[WC] Al1 Ga2 La4 (space group R3̄m), (101̄1) surface plane, 13.3 Å slab (remark: doubtful: it includes the strain energy of another functional's geometry): specific surface energy = 0.94 J m-2
[r²SCAN] Ag5 Ca1 In1 (space group I4̄m2), neutral V(Ca) defect, 28-atom simulation cell, with respect to the elemental phases: formation energy E_f = 2.18 eV
[DD-RSH-CAM] Cs4AuBr3 (space group Cmmm): calculated widest band gap in the vicinity of the Fermi level = 5.109 eV, calculated energy gap between occupied and unoccupied states = 5.109 eV
[MGGAC] Mo1 O12 Sc4 W1 (space group Amm2) (remark: doubtful): harmonic mean of the directional hole effective masses = 1.939 m_e
[SevenNet-l3i5+D3(BJ) (machine-learned potential)] B4 P3 Sb1 (space group Amm2), neutral V(P) defect (site 1 of 2), 64-atom simulation cell, with respect to the elemental phases: formation energy E_f = 2.35 eV
[r²SCAN] InNbO4 (space group P2/c), P substituting for In, 1 in 4: substitutional energy = 2.22 eV
[PET-OMAD-S (machine-learned potential)] Au1 Ge3 Pd3 Sn1 Sr2 (space group Cm): transverse sound velocity vt of the polycrystalline aggregate = 1.753 km s⁻¹, Debye characteristic temperature from elastic data = 214.7 K
[MS1] C4 Si1 Ta2 Ti1 (space group P3m1), Bi(Ta) defect (site 1 of 2), 1 of 8 replaced (remark: doubtful: it includes the strain energy of another functional's geometry): substitutional energy = 4.01 eV
[BEEF-vdW] Ge1 Na1 P1 (space group P3m1), neutral Ge(P) defect, 72-atom host supercell: calculated widest band gap in the vicinity of the Fermi level = 0.419 eV, calculated energy gap between occupied and unoccupied states = 0.056 eV
[r²SCAN] As5 Mo4 P3 (space group Cm), neutral P(Mo) defect (next to 5 As and 3 P), 36-atom host supercell: mean radial displacement of the defect's first coordination shell (positive outward) = 0.067 Å, maximum atomic displacement in the host lattice = 0.191 Å
[HSE] pentavanadium octasulfide (space group C2/m), Ag(V) defect (site 3 of 3), 1 of 10 replaced (remark: doubtful: it includes the strain energy of another functional's geometry): substitutional energy = 2.77 eV
[optPBE-vdW] Cr1 F6 In1 Sc1 (space group C2), neutral Fᵢ defect, 27-atom host supercell: net spin magnetisation per cell = 11 μ_B, largest on-site spin moment = 3.660 μ_B
[HSE] La1 Rb1 Se2 (space group R3̄m), (112̄0) surface plane, 4.4 Å slab: calculated minimum direct band gap = 3.499 eV
[GGA-PBEsol] La1 Ni2 P1 Sn1, (100) film, thickness ≈ 11 Å, indices referred to the ordered cell, Ce substituted for the outermost La: electron work function = 4.00 eV
[GGA-PBEsol] RbNaMgO2, (001) film, about 9 Å thick (on the ordered crystal's own axes): a-axis length = 6.070 Å, cell length b = 6.070 Å, mean nearest-neighbour distance = 2.164 Å, thickness d from the bottommost to the topmost atom = 8.108 Å
[GGA-PBEsol] Al5 As2 P2 Sb1 (space group Cm), Ge(Al) defect (next to 1 As and 3 P), 1 of 15 replaced: calculated energy gap between occupied and unoccupied states = 0.000 eV